DFT results

cubic La2O3, point defect Sc(La) (site 2 of 2), substituted fraction x = 1/16 by r²SCAN -> length of lattice vector a 11.27 Å, avg. dopant–NN distance (6 neighbors) 2.212 Å, relative change in volume per atom -2.432 %
Mg2Si in #225 by r²SCAN -> length of lattice vector a 6.328 Å, density 2.010 g/cm3, mean NN distance 2.740 Å, shortest interatomic distance 2.740 Å; vs expt.: a = 6.338 Å (cubic), density = 1.94 g/cm³ (300 K)
ZrBaO3 in #123, point defect Cl(O) (site 1 of 2), 16.7% Cl doping, +1.5% biaxial strain in the (001) plane by GGA-PBE -> length of lattice vector a 4.300 Å, avg. dopant–NN distance (2 neighbors) 2.410 Å
CdMg4S5 in #160, point defect I(S) (site 1 of 5), 20% I substitution by GGA-PBE -> length of lattice vector a 4.095 Å, c-axis length 54.48 Å, avg. dopant–NN distance (4 neighbors) 3.071 Å, relative change in volume per atom 11.34 %
B₄N₃As in Pmm2, substitutional Zn impurity at the B site (next to 3 N), 1 in every 16 substituted by r²SCAN -> length of lattice vector a 2.769 Å, unit cell dimension b 5.687 Å, c-axis length 4.020 Å, avg. dopant–NN distance (3 neighbors) 1.912 Å, relative change in volume per atom 3.587 %
W2Ta in #69, point defect Nb(W), -1.2% (001) biaxial strain ({110} of the parent cubic lattice), 12.5% Nb-doped by GGA-PBE -> length of lattice vector a 3.177 Å, unit cell dimension b 4.519 Å, c-axis length 13.88 Å, avg. dopant–NN distance (14 neighbors) 2.967 Å, relative change in volume per atom 0.697 %
Hf3Ge2 in #127, point defect Nb(Hf) (4-fold site), substituted fraction x = 1/18 by GGA-PBE -> length of lattice vector a 7.125 Å, c-axis length 3.709 Å, avg. dopant–NN distance (4 neighbors) 2.782 Å, relative change in volume per atom -0.655 %
rutile VO2 in P42/mnm, W substituting for V, under +1.6% of biaxial strain in the (001) plane, 1 in 8 by GGA-PBEsol -> length of lattice vector a 4.612 Å, c-axis length 2.830 Å, avg. dopant–NN distance (6 neighbors) 1.934 Å, relative change in volume per atom 1.936 %
ZnTe, point defect Cd(Zn), substituted fraction x = 1/16 by GGA-PBE -> length of lattice vector a 6.209 Å, avg. dopant–NN distance (4 neighbors) 2.829 Å, relative change in volume per atom 1.338 %
tungstenite (WS2) in #194, point defect As(S), biaxial ε_∥ = +3% on (0001), doping level 1/16 by PBE+D3(BJ) -> length of lattice vector a 3.248 Å, c-axis length 11.93 Å, avg. dopant–NN distance (3 neighbors) 2.547 Å, relative change in volume per atom -0.648 %
Mg2CdZn3Se6 in P3m1 by GGA-PBEsol -> length of lattice vector a 4.097 Å, c-axis length 20.28 Å
MgBaLi2P2O8 in #147, point defect Si(P), substituted fraction x = 1/6 by GGA-PBEsol -> length of lattice vector a 5.058 Å, c-axis length 7.073 Å, avg. dopant–NN distance (4 neighbors) 1.639 Å, relative change in volume per atom 0.827 %
AlGaInP3 in #5, point defect Si(Ga) (site 1 of 2), substituted fraction x = 1/6 by GGA-PBEsol -> length of lattice vector a 5.610 Å, unit cell dimension b 16.60 Å, c-axis length 5.608 Å, avg. dopant–NN distance (4 neighbors) 2.287 Å, relative change in volume per atom -0.478 %
SnFe4Si3 in #146 by GGA-PBE -> length of lattice vector a 6.493 Å, c-axis length 8.273 Å, density 7.032 g/cm3, mean NN distance 2.352 Å, mean nearest-neighbour (NN) distance of tin for a coordination number of 13 2.719 Å
Hf2CH in #166 by GGA-PBEsol -> length of lattice vector a 3.279 Å, c-axis length 15.47 Å, density 12.79 g/cm3, mean NN distance 2.270 Å, shortest interatomic distance 2.248 Å
SnSi2O6 in #5 by GGA-PBE -> length of lattice vector a 9.352 Å, unit cell dimension b 4.962 Å, c-axis length 5.763 Å, density 3.364 g/cm3, mean NN distance 1.676 Å, mean nearest-neighbour (NN) distance of tin for a coordination number of 4 1.947 Å